- RbScTe₂ (P6₃/mmc, #194), -0.8% (0001) biaxial strain: MS2 energy relative to the unstrained structure 1.040 meV per atom, mean in-plane normal stress in the tension-positive convention -0.512 GPa
- ordered CaMgAu₂Al₀.₅Ga₀.₅ (C222, #21), -1.5% (010) biaxial strain: r2SCAN meta-GGA energy relative to the unstrained structure 2.081 meV per atom, mean in-plane normal stress in the tension-positive convention -1.211 GPa
- BrH₂I₃Tl₂ (Fmm2, #42), -0.5% (001) biaxial strain: PET-MAD-S 1.6 (machine-learned potential) energy relative to the unstrained structure 0.149 meV per atom, mean in-plane normal stress in the tension-positive convention -0.149 GPa
- niobium pentoxide (C2/m, #12), uniaxial ε_[100] = +1.6%, ε_⊥ = 0: r²SCAN+rVV10 (remark: doubtful: it relaxed to a cell whose proportions differ from the given one's by over 8%) energy relative to the unstrained structure 2.228 meV per atom, uniaxial stress (tension positive) 2.681 GPa
- AlAs₃Ga₃N (Pm, #6), +1% biaxial strain parallel to (001), zero out-of-plane strain: MACE-MPA-0+D3(BJ) (machine-learned potential) energy relative to the unstrained structure 2.067 meV per atom, mean in-plane normal stress in the tension-positive convention 1.692 GPa
- Cd₃S₂Te₄Zn₃ (Cm, #8), +1.5% biaxial strain parallel to (001), zero out-of-plane strain: Stillinger-Weber (force field) energy relative to the unstrained structure 5.338 meV per atom, mean in-plane normal stress in the tension-positive convention 1.997 GPa
- AlMnSn (Pnma, #62), +1.6% (001) biaxial strain: r2SCAN meta-GGA energy relative to the unstrained structure 4.182 meV per atom, mean in-plane normal stress in the tension-positive convention 2.700 GPa
- ScAlN2 (P3m1), -0.8% biaxial strain in the (0001) plane: PET-OMAD-S (machine-learned potential) energy relative to the unstrained structure 1.035 meV per atom, mean in-plane normal stress in the tension-positive convention -1.716 GPa
- Ga₂MgN₄Si (I4̄2m, #121), +3% (001) biaxial strain: PET-MAD-S 1.6 (machine-learned potential) energy relative to the unstrained structure 13.49 meV per atom, mean in-plane normal stress in the tension-positive convention 6.350 GPa
- wurtzite CdO (P63mc), +1.5% biaxial strain in the (10-10) plane: r2SCAN meta-GGA energy relative to the unstrained structure 1.521 meV per atom, mean in-plane normal stress in the tension-positive convention 1.045 GPa
- alpha-magnesium chloride, [11̄00], [112̄0] shear strain component = +1.8%: optPBE-vdW energy relative to the unstrained structure 0.602 meV per atom, shear stress component 0.474 GPa
- ordered Ga₀.₄Al₀.₆As (Cm, #8), [100] axis strained uniaxially by -2.4%: GFN1-xTB (tight binding) energy relative to the unstrained structure 3.800 meV per atom, uniaxial stress (tension positive) -2.238 GPa
- lead(II) oxide (I4/m, #87), [100], [001] shear strain component = +1.2%: r²SCAN+rVV10 energy relative to the unstrained structure 0.012 meV per atom, shear stress component 0.015 GPa
- ordered Ga₀.₅Al₀.₅BSb₂ (Pmm2, #25), +1% (001) biaxial strain: PET-OMat-S (machine-learned potential) energy relative to the unstrained structure 1.504 meV per atom, mean in-plane normal stress in the tension-positive convention 1.005 GPa
- wurtzite beryllium selenide, +3% (112̄0) biaxial strain: GFN1-xTB (tight binding) energy relative to the unstrained structure 19.44 meV per atom, mean in-plane normal stress in the tension-positive convention 5.805 GPa
- aluminum antimonide, [110], [001] shear strain component = +0.75%: GGA-PBEsol energy relative to the unstrained structure 0.192 meV per atom, shear stress component 0.279 GPa
- gold, -3% (111) biaxial strain: EAM (force field) energy relative to the unstrained structure 21.48 meV per atom, mean in-plane normal stress in the tension-positive convention -7.284 GPa
- CdPb₃Se₄ (C2/m, #12), -2.25% biaxial strain parallel to (010), zero out-of-plane strain: SevenNet-0 (machine-learned potential) energy relative to the unstrained structure 9.997 meV per atom, mean in-plane normal stress in the tension-positive convention -2.686 GPa
- ordered AgGaS₁.₅Te₀.₅ (C2, #5), -3% (001) biaxial strain: DFT-LDA energy relative to the unstrained structure 9.571 meV per atom, mean in-plane normal stress in the tension-positive convention -2.222 GPa
- rutile germanium dioxide (P4₂/mnm, #136), -0.75% (110) biaxial strain: GGA-PBEsol energy relative to the unstrained structure 2.193 meV per atom, mean in-plane normal stress in the tension-positive convention -5.049 GPa
- ordered In₀.₂Al₀.₈P₀.₂As₀.₈ (R3m, #160), [0001] axis strained uniaxially by +1.5%: AM05 energy relative to the unstrained structure 1.962 meV per atom, uniaxial stress (tension positive) 1.807 GPa
- Al3BP3As (Pmm2), +1.5% biaxial strain in the (001) plane: r2SCAN meta-GGA energy relative to the unstrained structure 4.151 meV per atom, mean in-plane normal stress in the tension-positive convention 2.328 GPa
- S₄Se₂Sn₂Zr (P3m1, #156), uniaxial ε_[112̄0] = +3%, ε_⊥ = 0: MACE-MPA-0+D3(BJ) (machine-learned potential) energy relative to the unstrained structure 7.507 meV per atom, uniaxial stress (tension positive) 3.344 GPa
- zinc metagermanate ilmenite, +3% (112̄0) biaxial strain: GGA-PBEsol (remark: doubtful: a label or description may not fit the structure that was computed) energy relative to the unstrained structure 12.28 meV per atom
- ordered CaSn₀.₅Ge₀.₅Se₂ (P2/m, #10), -0.75% (001) biaxial strain: DFT-LDA energy relative to the unstrained structure 0.738 meV per atom, mean in-plane normal stress in the tension-positive convention -0.656 GPa
- Hf₂S₆Zr (Cm, #8), [100] axis strained uniaxially by +2%: r²SCAN+D3(BJ)-ATM+SOC energy relative to the unstrained structure 2.794 meV per atom, uniaxial stress (tension positive) 2.033 GPa
- CuPt-ordered InAlP2 (R3m), -3% biaxial strain in the (0001) plane: PET-OMat-S+D3(BJ) (machine-learned potential) energy relative to the unstrained structure 20.22 meV per atom, mean in-plane normal stress in the tension-positive convention -4.964 GPa
- wurtzite beryllium oxide (P6₃mc, #186), +2% (101̄0) biaxial strain: r2SCAN meta-GGA energy relative to the unstrained structure 8.572 meV per atom, mean in-plane normal stress in the tension-positive convention 9.728 GPa
- MgCdZn2S4 (Cm), +2.4% biaxial strain in the (001) plane, other dimensions held: PET-OMat-S (machine-learned potential) energy relative to the unstrained structure 10.34 meV per atom, mean in-plane normal stress in the tension-positive convention 2.943 GPa
- AlO₃Pb (P3̄1m, #162), uniaxial ε_[112̄0] = +1%, ε_⊥ = 0: GGA-PBEsol energy relative to the unstrained structure 0.883 meV per atom, uniaxial stress (tension positive) 1.876 GPa
- ordered GaSe₀.₅S₀.₅ (P3m1, #156), [11̄00] axis strained uniaxially by +1%: r²SCAN+D4 energy relative to the unstrained structure 0.733 meV per atom, uniaxial stress (tension positive) 1.007 GPa
- AlGa3P2Sb2 (C2), -2% biaxial strain in the (100) plane: GGA-PBEsol energy relative to the unstrained structure 6.584 meV per atom, mean in-plane normal stress in the tension-positive convention -2.250 GPa